formula & case & theory & remark & result \\
\hline
restructured clean β-Ga2O3(010) after O-to-Cl exchange of 7.3 O nm⁻² at 2 Cl per O removed & reaction O(surface) + Cl2(g) → 2 Cl(surface) + 1/2 O2(g), A = 1.37 nm² per surface cell & HSE06//r²SCAN+rVV10 & not checked against measurements; a rebuilt layer, which a real surface needn't reach & cumulative average reaction energy up to this coverage, starting from zero -0.66 eV \\
Ru(0001) + 15.9 N/nm² (adsorbed on the bare surface) & reaction NH3(g) → N(surface) + 3/2 H2(g), A = 0.76 nm² per surface cell & r²SCAN+rVV10 & this method missed its lab check; a rebuilt layer, which a real surface needn't reach & cumulative average reaction energy up to this coverage, starting from zero 0.82 eV \\
InP(110) surface carrying 1.4 adsorbed chlorine atoms per nm², with no adsorbates beforehand & reaction HCl(g) → Cl(surface) + 1/2 H2(g), A = 1.47 nm² per surface cell & r²SCAN+rVV10 & this method missed its lab check on metals & cumulative average reaction energy up to this coverage, starting from zero -0.74 eV \\
initially clean MgO(100) with 0.7 nm⁻² of O replaced, each by 2 Cl & reaction O(surface) + 2 HCl(g) → 2 Cl(surface) + H2O(g), A = 1.41 nm² per surface cell & rev-vdW-DF2//r²SCAN+rVV10 & not checked against measurements & cumulative average reaction energy up to this coverage, starting from zero -0.67 eV \\
initially bare AlN(10-10), after adsorbing 6.5 F per nm² & reaction 1/2 F2(g) → F(surface), 0.93 nm² cell & HSE06//r²SCAN+rVV10 & not checked against measurements; a rebuilt layer, which a real surface needn't reach & cumulative average reaction energy up to this coverage, starting from zero -4.26 eV; avg. reaction energy, initial coverage 4.3 nm⁻², final coverage as stated -4.55 eV \\
hydroxylated m-HfO2 (-111) surface, terminal OH density 2.3 nm⁻² and bridging OH density 2.3 nm⁻², following replacement of 1.5 OH nm⁻² by Cl & reaction OH(surface) + 1/2 Cl2(g) → Cl(surface) + 1/2 O2(g) + 1/2 H2(g), A = 1.31 nm² per surface cell & RPBE//r²SCAN+rVV10 & not checked against measurements & cumulative average reaction energy up to this coverage, starting from zero 1.11 eV \\
Mo(100) + 30.3 F/nm² (adsorbed on the bare surface) & reaction 1/2 F2(g) → F(surface), A = 0.79 nm² per surface cell & rev-vdW-DF2//r²SCAN+rVV10 & r2SCAN+rVV10 missed its lab check; a rebuilt layer, which a real surface needn't reach; its electronic state is in doubt; r2SCAN+rVV10's magnetism here may be an artefact & cumulative average reaction energy up to this coverage, starting from zero -3.47 eV; avg. reaction energy, initial coverage 20.2 nm⁻², final coverage as stated -3.05 eV \\
Pt(111) + 11.2 O/nm² (adsorbed on the bare surface) & reaction 1/2 O2(g) → O(surface), A = 0.80 nm² per surface cell & r²SCAN+rVV10 & this method missed its lab check; a rebuilt layer, which a real surface needn't reach; r2SCAN+rVV10's magnetism here may be an artefact & cumulative average reaction energy up to this coverage, starting from zero -1.00 eV; avg. reaction energy, initial coverage 7.5 nm⁻², final coverage as stated -0.82 eV \\
bare buckled-dimer Si(100), p(2×2) cell, following hydrogen adsorption to 3.4 × 10¹⁴ cm⁻² & reaction 1/2 H2(g) → H(surface), A = 1.18 nm² per surface cell & RPBE//r²SCAN+rVV10 & r2SCAN+rVV10 missed its lab check on metals & cumulative average reaction energy up to this coverage, starting from zero -0.86 eV; avg. reaction energy, initial coverage 1.7 nm⁻², final coverage as stated -0.88 eV \\
β-Si3N4(0001) with 6.0 NH2 per nm² and 6.0 NH per nm², after exchanging 4.0 NH2 per nm² for F & reaction NH2(surface) + HF(g) → F(surface) + NH3(g), A = 1.50 nm² per surface cell & r²SCAN+rVV10 & not checked against measurements & cumulative average reaction energy up to this coverage, starting from zero -1.05 eV; avg. reaction energy, initial coverage 2.0 nm⁻², final coverage as stated -1.02 eV \\
initially bare Si0.5Ge0.5(100), with buckled dimers (p(2×2)), after adsorbing 4.9 F per nm² & reaction F(g) → F(surface), A = 1.23 nm² per surface cell & HSE06//r²SCAN+rVV10 & r2SCAN+rVV10 missed its lab check on metals; a rebuilt layer, which a real surface needn't reach; one random arrangement of the alloy & cumulative average reaction energy up to this coverage, starting from zero -5.14 eV \\
initially clean monoclinic ZrO2(-111) with 3.0 × 10¹⁴ O atoms per cm² replaced, each by 2 Cl atoms & reaction O(surface) + 2 HCl(g) → 2 Cl(surface) + H2O(g), A = 1.33 nm² per surface cell & r²SCAN+rVV10 & not checked against measurements & cumulative average reaction energy up to this coverage, starting from zero -1.86 eV; avg. reaction energy, initial coverage 1.5 nm⁻², final coverage as stated -1.38 eV \\
single-layer MoS2 with 1.4 adsorbed F atoms per nm² & reaction 1/2 F2(g) → F(surface), A = 1.40 nm² per surface cell & HSE06//r²SCAN+rVV10 & not checked against measurements & cumulative average reaction energy up to this coverage, starting from zero -0.72 eV \\
Al(100) + 3.1 O/nm² (adsorbed on the bare surface) & reaction 1/2 O2(g) → O(surface), A = 1.27 nm² per surface cell & r²SCAN+rVV10 & this method missed its lab check; a rebuilt layer, which a real surface needn't reach & cumulative average reaction energy up to this coverage, starting from zero -4.66 eV; avg. reaction energy, initial coverage 0.8 nm⁻², final coverage as stated -4.85 eV \\
initially bare wurtzite ZnO(10-10) with 3.0 O/nm² each replaced by 2 F & reaction O(surface) + F2(g) → 2 F(surface) + 1/2 O2(g), A = 1.34 nm² per surface cell & RPBE//r²SCAN+rVV10 & not checked against measurements & cumulative average reaction energy up to this coverage, starting from zero -4.41 eV \\
RuAl(110) surface carrying 4.0 adsorbed nitrogen atoms per nm², with no adsorbates beforehand & reaction 1/2 N2(g) → N(surface), A = 1.00 nm² per surface cell & r²SCAN+rVV10 & this method missed its lab check; r2SCAN+rVV10's magnetism here may be an artefact & cumulative average reaction energy up to this coverage, starting from zero -0.92 eV; avg. reaction energy, initial coverage 1.0 nm⁻², final coverage as stated -0.89 eV \\